Simulation summary

| crystal | case | theory | remark | core-level Hf 4f7/2 binding energy (from the vacuum level of the adsorbate-free surface, calibrated to one measured line) [eV] |
|---|---|---|---|---|
| bare monoclinic HfO2(001) | surface Hf atom (bonded to 4 O, and to C and F of the adsorbate; 0.8 Å below the adsorbate-free surface's top heavy atom) beside intact adsorbed hexafluorobutadiene, coverage 0.95 per nm² | HSE06 ΔSCF on r2SCAN+rVV10 geometries | its lab check passed, but had no case like this; the surface is metastable, as it has a lower form; its calibration, in a metal, may not carry over; at best metastable, as a reacted form is lower; a bond of the surface opens; less sure for a transition metal in a compound | 21.99 |